First-principles data

[HSE06 hybrid DFT] Cl_i in amorphous InGaZnO4 generated with a cooling rate of 270 K/ps, Fermi level at the conduction band minimum, against ½Cl2 (remark: a learned potential made the glass; not checked against measurements): standard deviation over sites of the formation energy (charge -1) = 0.40 eV
[DFT (PBEsol)] a-SiO2 surface at a coverage of 4.1 OH/nm², band of the antisymmetric Si-O stretch of O bonded to two Si (one mode per cell) at the reacting site before the step O-SiHCl2* + H2O → O-SiHCl(OH)* + HCl (earlier: SiHCl3 binds at O-H and loses Cl as HCl), 1.5 nm² cell (remark: not checked against measurements; one small patch, and a learned potential made the glass; rough, from few k-points): infrared intensity (per cell, summed over both in-plane directions) = 380 km/mol